Simulation summary

Crystal & Symmetry & Theory & Remark & Energy of mixing from CdSe and CdS in the P63mc structure [meV/atom] \\
\hline
Cd₆Se₅S & P31m, no. 157 & r2SCAN+rVV10+SOC & doubtful: it includes the strain energy of another functional's geometry & 1.558 \\